Simulation summary

Q: What does LDA give for Sn10Ca3Sr3 (space group C2) (remark: doubtful: it includes the strain energy of another functional's geometry)?
A: The enthalpy of mixing ΔH_mix from the Cmcm end members Sr3Sn5 and Ca3Sn5 is 17.09 meV per atom.